Calculations on cubic Si<sub>4</sub>GeC<sub>3</sub> (No. 215) with PET-OMAD-S (machine-learned potential) yield a G<sub>H</sub> of 104.9 GPa, an aggregate Young's modulus Y (VRH) of 257.9 GPa, a maximum phonon frequency at Γ (simulation cell) of 663.2 cm^-1, an enthalpy of mixing ΔH<sub>mix</sub> from the F-43m end members SiC and SiGe of 367.8 meV/atom, a Poisson's ratio (Voigt–Reuss–Hill average) of 0.229 and an empirical Vickers hardness estimate of 15.84 GPa.